First-principles data

When RuNiGa₂ (P4/mmm) is calculated with DFT (LDA), the density of states at the Fermi level is 0.351 states/eV per atom and the Fermi-surface average of v_F is 5.490 10⁵ m/s. We ran DFT (r2SCAN) on SbBPAs (R3m) (using the TlBPAs cell parameters) and found that its density of states at the Fermi level is 0.366 states/eV per atom and its Fermi-surface average of v_F is 5.932 10⁵ m/s. We ran DFT-PBE on PdPtGe₂ (P4mm) and found that its density of states at the Fermi level is 0.160 states/eV per atom and its Fermi-surface average of v_F is 9.484 10⁵ m/s. We ran DFT-PBE on HgCuTa₂O₆ (R32) and found that its density of states at the Fermi level is 0.159 states/eV per atom. When CuVSe2 (R-3m) (on the lattice of NaVSe2) is calculated with DFT-PBEsol, the density of states at the Fermi level is 1.199 states/eV per atom, the Fermi-surface average of v_F is 1.380 10⁵ m/s, the near-E_F spin polarization is 98.10 % and the highest spin magnetic moment among all atomic sites is 1.950 μ_B. When Nb₃CrN₄ (Imm2) (-1.5% (010) biaxial strain, out-of-plane dimension fixed) is calculated with DFT (r2SCAN), the density of states at the Fermi level is 0.329 states/eV per atom, the elastic strain energy is 11.61 meV per atom and the mean in-plane stress σ_∥ (positive = tensile) is -12.56 GPa. Experimentally, Sb (R-3m) has a Young's modulus of 77.9 GPa (298 K). Experimentally, Sb (trigonal, R-3m) has a shear modulus of 20 GPa. We ran PBE+D3(BJ) on simple cubic Sb and found that its density of states at the Fermi level is 0.463 states/eV per atom, its Fermi-surface average of v_F is 16.29 10⁵ m/s, its G_Hill is 25.38 GPa, its Hill-averaged Young's modulus is 67.38 GPa, its C11 is 164.2 GPa and its C12 is 15.43 GPa. When ordered NiGe₀.₅Si₀.₅ (Pmc2₁) (ε = -3.6% along [100], all other strain components zero) is calculated with DFT (r2SCAN), the density of states at the Fermi level is 0.289 states/eV per atom.